Calculated properties

Within RPBE//r²SCAN+rVV10, the reaction GaCl3(g) + H* → GaCl2* + HCl(g) (exchange with a surface group; the two bonds swap partners) at a surface Si atom on hydrogen-passivated silicon (111) surface (slab model with a 1.15 nm² lateral cell) (remark: not checked against measurements) is found to have a surface reaction barrier from the adsorbed reactant, E_act of 1.48 eV, a transition state energy with respect to the isolated reactants of 1.59 eV, an energy barrier of the reverse surface reaction, from adsorbed products of 0.95 eV and an overall activation energy, largest rise from any state to a later one, with desorption included of 1.59 eV.

The reaction P (second layer) + Ge (top layer) → P (top layer) + Ge (second layer) (direct exchange between the top two layers; the two bonded atoms swap places directly, with no adatom or vacancy to help) on bare Ge(001)-2×1 surface (slab model with a 2.56 nm² lateral cell) was studied in HSE06-D3(BJ)//r²SCAN+rVV10 (remark: not checked against measurements; its electronic state is in doubt), where its barrier height with respect to an intermediate equals 1.75 eV, its reverse barrier equals 1.85 eV and its overall reaction barrier, maximum energy rise from any state to a subsequent state equals 1.75 eV.

The reaction butanal → butanal* (bound by its C and its O) on amorphous WO3 with 4.1 OH per nm² (a model of tungsten's native oxide) (1.46 nm² cell) was studied in ωB97M-V//r²SCAN+rVV10 (remark: r2SCAN+rVV10 missed its lab check on barriers; a higher saddle may lie on the way; an unconfirmed saddle; one patch of a glass that a learned potential made), where its E_TS − E_IS, with the adsorbed state as initial state (IS) equals 1.13 eV and its TS energy relative to separated reactants equals 0.07 eV.

Within RPBE//r²SCAN+rVV10, the reaction CH3* + H* → CH4(g) (recombinative desorption) at two neighbouring top atoms (Ga-CH3 and Ga-H) on otherwise H-covered GaN(0001) (H on three top atoms in four, 1.05 nm² cell) (remark: r2SCAN+rVV10 missed its lab check on barriers) is found to have an activation energy of 2.37 eV and an energy barrier of the reverse surface reaction, from adsorbed products of 0.71 eV.

The reaction Mo(PhEt)2 → C16H19Mo* + H* (by C-H scission; Mo(PhEt)2 = bis(ethylbenzene)molybdenum) at a full inhibitor layer of bis(dimethylamino)dimethylsilane (bound by SiMe2(NMe2)2 → SiC6H17N2* + ½ H2; 2.0 per nm²) on clean Mo(110) surface (1.54 nm² of surface per supercell) was studied in rev-vdW-DF2//r²SCAN+rVV10 (remark: not checked against measurements; the inhibitors move aside, over an unknown barrier), where its E_TS − E_IS, with the adsorbed state as initial state (IS) equals 1.53 eV.

Within rev-vdW-DF2//r²SCAN+rVV10, the reaction Cl* + H* → HCl(g) (recombinative desorption; both atoms leave one Ge atom) with both atoms from the first of two neighbouring top atoms that aren't dimerised (GeH-Cl and GeH-H) on otherwise H-covered Si(001)-2×1, with its top three layers of Ge (2.36 nm² cell) (remark: r2SCAN+rVV10 missed its lab check on barriers) is found to have an activation energy of 1.57 eV and an energy barrier of the reverse surface reaction, from adsorbed products of 0.66 eV.

Within HSE06-D3(BJ)//r²SCAN+rVV10, the reaction O-H* + Ru(acac)2(CO)2 → O-Ru(acac)(CO)2* + Hacac (Ru(acac)2(CO)2 = bis(acetylacetonato)dicarbonylruthenium) on amorphous MoO3 with 4.1 OH per nm² (a model of molybdenum's native oxide) (1.46 nm² cell) (remark: r2SCAN+rVV10 missed its lab check on barriers; from a constrained structure, not a true saddle; one patch of a glass that a learned potential made) is found to have an E_TS − E_IS, with the adsorbed state as initial state (IS) of 0.91 eV and a TS energy relative to separated reactants of -0.35 eV.

The reaction MoOCl4* + H2 → MoHOCl3* + HCl on amorphous Al2O3 with 7.2 OH per nm², carrying the product of MoCl5 → MoCl4* + Cl* (with one of the surface's O pulled off it and onto the Mo in the product's settled form, so that the unit has no bond to the surface) (1.11 nm² of surface per supercell) was studied in optB88-vdW//r²SCAN+rVV10 (remark: not checked against measurements; one patch of a glass that a learned potential made; the precursor's own reaction is doubtful; the slab has a lower form), where its E_TS − E_IS, with the adsorbed state as initial state (IS) equals 1.01 eV, its TS energy relative to separated reactants equals 0.93 eV, its energy change of reaction from isolated reactants to adsorbed products equals 0.82 eV, its reaction energy between isolated reactants and isolated products equals 1.38 eV and its desorption energy of the gaseous by-product equals 0.57 eV.

Within rev-vdW-DF2//r²SCAN+rVV10, the reaction Ru(EtCp)* + H2 → RuH* + EtCpH on amorphous Ta2O5 surface with 4.7 OH groups per nm² after bis(ethylcyclopentadienyl)ruthenium reacts with O-H* to form O-Ru(EtCp)* and release ethylcyclopentadiene (1.27 nm² of surface per supercell) (remark: not checked against measurements; a lower path may exist; one patch of a glass that a learned potential made; the adsorbed molecule has a nearly broken bond; the saddle covers only part of the step; the slab has a lower form) is found to have an E_TS − E_IS, with the adsorbed state as initial state (IS) of 1.28 eV.

The etch step (*Ge)2(*GeH)GeH + NH3(g) → (*Ge)(*GeH)GeH(NH2) + *GeH (NH3 breaking the Ge-Ge back bond) on H-Ge(100) surface (2×1, 1 H on each dimer atom) (simulation box with 1.28 nm² in-plane area) was studied in RPBE//r²SCAN+rVV10 (remark: r2SCAN+rVV10 missed its lab check on barriers), where its E(TS) − E(adsorbed reactants) equals 1.73 eV, its barrier height relative to the separated reactants equals 1.86 eV, its reverse barrier equals 0.50 eV and its effective barrier (largest energy rise from an earlier to a later state along the pathway) equals 1.86 eV.

Within rev-vdW-DF2//r²SCAN+rVV10, the etch step (*N)3Si(NH2) + HF(g) → (*N)2SiF(NH2) + *NH (HF breaking the Si-N back bond) on amorphous Si3N4 with 4.3 NH2 and 4.3 NH per nm² (at the Si that starts bonded to N at 1.73, N at 1.73, N at 1.79 and N at 1.79 Å, whose 1.79 Å bond breaks, 1.16 nm² cell) (remark: r2SCAN+rVV10 missed its lab check on barriers; its edge-sharing tetrahedra may be unusually reactive; one patch of a glass that a learned potential made; one site of one small amorphous model; the surface is metastable, as it has a lower form) is found to have an E(TS) − E(adsorbed reactants) of 0.61 eV, a barrier height relative to the separated reactants of -0.11 eV and a reverse barrier of 1.49 eV.

The reaction H2S → SH* + H* (dissociative adsorption) on bare (0001) face of low quartz (SiO2) terminated by siloxane groups (simulation box cross-sectional area: 1.44 nm2) was studied in HSE06-D3(BJ)//r²SCAN+rVV10 (remark: r2SCAN+rVV10 missed its lab check on barriers; may be largely strain; the products lie above the transition state; the saddle covers only part of the step; the saddle may be that of another motion), where its E(TS) − E(adsorbed reactants) equals 2.26 eV and its E_TS relative to the separated reactants equals 2.03 eV.